Calculations on the band of the N-H stretch of NH bonded to N and Ru (one mode per cell) at the reacting site after the step O-Ru(EtCp)* + N2H4 → O-Ru(NHNH2)* + EtCpH (earlier: Ru(EtCp)(dmpd) binds at O-H and loses dmpd as Hdmpd; dmpd = 2,4-dimethylpentadienyl) on Q³ α-cristobalite SiO₂(101) surface (4.9 SiOH nm⁻²) (supercell cross-section 1.6 nm²) with rev-vdW-DF2 (remark: not checked against measurements; the product may have lower forms) yield an out-of-plane IR intensity per cell of 5.2 km/mol.